According to CCSD(T)//ωB97X-D3(BJ), the gas-phase dissociation S(OH)(OEt) → S(OH) + OEt (remark: not checked against measurements; a structure keeps a stray imaginary mode) has a bond dissociation energy at 0 K of 2.78 eV.
At the ωB97M-V//ωB97X-D3(BJ) level, the gas-phase dissociation MgCl(NCO) → Mg(NCO) + Cl (remark: not checked against measurements) shows a bond dissociation energy at 0 K of 4.84 eV.
At the B2GP-PLYP-D3(BJ)//ωB97X-D3(BJ) level, the gas-phase dissociation SiH2(NEt2) → SiH(NEt2) + H (remark: not checked against measurements) shows a bond dissociation energy at 0 K of 2.12 eV.
According to PBE0-D3(BJ)//ωB97X-D3(BJ), the gas-phase dissociation Et2S → CH3CHSCH2CH3 + H (parent molecule: diethyl sulfide) (remark: not checked against measurements) has a bond dissociation energy at 0 K of 3.72 eV.
According to PBE0-D3(BJ)//ωB97X-D3(BJ), the gas-phase dissociation BeMe2 → BeMe + CH3 (remark: not checked against measurements) has a bond dissociation energy at 0 K of 3.85 eV.
According to r2SCAN-D4//ωB97X-D3(BJ), the gas-phase dissociation Zr(MeCp) → Zr + MeCp (remark: not checked against measurements; a ground state's spin is unsure; an atom's spin-orbit lowering may be too small) has a bond dissociation energy at 0 K of 4.19 eV.
According to r2SCAN-D4//ωB97X-D3(BJ), the gas-phase dissociation CuCp2 → CuCp + Cp (remark: not checked against measurements) has a bond dissociation energy at 0 K of 2.45 eV.
According to CCSD(T)//ωB97X-D3(BJ), the reaction SbH2Cl(g) → SbH2(g) + Cl(g) (remark: not checked against measurements) has a bond dissociation energy at 0 K of 3.17 eV.
According to CCSD(T)//ωB97X-D3(BJ), the reaction PFCl(g) → PCl(g) + F(g) (remark: not checked against measurements) has a bond dissociation energy at 0 K of 4.79 eV.
According to B2GP-PLYP-D3(BJ)//ωB97X-D3(BJ), the gas-phase dissociation Mo(EtCp)2H → Mo(EtCp)2 + H (remark: not checked against measurements) has a bond dissociation energy at 0 K of 2.72 eV.
According to CCSD(T)//ωB97X-D3(BJ), the gas-phase dissociation Mg(NH2)(NEtMe) → Mg(NEtMe) + NH2 (remark: not checked against measurements) has a bond dissociation energy at 0 K of 3.65 eV.
According to B2GP-PLYP-D3(BJ)//ωB97X-D3(BJ), the reaction TiCl3(OCH2CF3)(g) → TiCl2(OCH2CF3)(g) + Cl(g) (remark: not checked against measurements) has a bond dissociation energy at 0 K of 4.08 eV.
According to B2GP-PLYP-D3(BJ)//ωB97X-D3(BJ), the gas-phase dissociation ZnH(NMe2) → Zn(NMe2) + H (remark: not checked against measurements) has a bond dissociation energy at 0 K of 3.39 eV.
At the CCSD(T)//ωB97X-D3(BJ) level, the gas-phase dissociation TeH(OSiMe3) → TeH + OSiMe3 (remark: not checked against measurements) shows a bond dissociation energy at 0 K of 2.73 eV.
According to r2SCAN-D4//ωB97X-D3(BJ), the gas-phase dissociation GeMe2(OMe)2 → GeMe(OMe)2 + CH3 (remark: not checked against measurements) has a bond dissociation energy at 0 K of 3.13 eV.
According to ωB97M-V//ωB97X-D3(BJ), the reaction BF2Br(g) → BFBr(g) + F(g) (remark: not checked against measurements) has a bond dissociation energy at 0 K of 7.23 eV.
According to ωB97M-V//ωB97X-D3(BJ), the gas-phase dissociation SH(OEt) → S(OEt) + H (remark: not checked against measurements) has a bond dissociation energy at 0 K of 3.25 eV.
According to PBE0-D3(BJ)//ωB97X-D3(BJ), the gas-phase dissociation Sb(CF3)3 → Sb(CF3)2 + CF3 (remark: not checked against measurements) has a bond dissociation energy at 0 K of 2.19 eV.
At the r2SCAN-D4//ωB97X-D3(BJ) level, the gas-phase dissociation ReO(OMe) → Re(OMe) + O (remark: not checked against measurements) shows a bond dissociation energy at 0 K of 7.48 eV.
At the r2SCAN-D4//ωB97X-D3(BJ) level, the gas-phase dissociation FeF2(CO)4 → FeF(CO)4 + F (remark: not checked against measurements; the double hybrid and the other functionals disagree; a ground state's spin is unsure) shows a bond dissociation energy at 0 K of 3.30 eV.
At the ωB97M-V//ωB97X-D3(BJ) level, the reaction GeH2(AsH3)(g) → GeH(AsH3)(g) + H(g) (remark: not checked against measurements) shows a bond dissociation energy at 0 K of 2.94 eV.
At the r2SCAN-D4//ωB97X-D3(BJ) level, the reaction GeBrI(g) → GeBr(g) + I(g) (remark: not checked against measurements) shows a bond dissociation energy at 0 K of 2.80 eV.
According to PBE0-D3(BJ)//ωB97X-D3(BJ), the gas-phase dissociation AlMe2Ph → AlMe2 + Ph (remark: not checked against measurements) has a bond dissociation energy at 0 K of 3.84 eV.
At the CCSD(T)//ωB97X-D3(BJ) level, the gas-phase dissociation 4-FC6H4NH2 → C6H6N (SMILES Nc1cc[c]cc1) + F (parent molecule: 4-fluoroaniline) (remark: not checked against measurements) shows a bond dissociation energy at 0 K of 5.39 eV.